## slab model of the tetragonal HfO2 (101) surface (P42/nmc, free-standing, 3 cation layers), Miller indices referred to a 3.6 × 3.6 × 5.2 Å cell, 4 H2O adsorbed per 45 Å² surface cell on each side
r2SCAN+rVV10 results
remark: not checked against measurements; it may have no barrier to the lower form; only metastable
surface stress f along the 7.13 Å cell axis (f > 0 for tension): -1.47 N/m
tension-positive surface stress at right angles to the cell's 7.13 Å side: 1.16 N/m
absolute shear surface stress along the 7.13 Å lattice vector: 0.01 N/m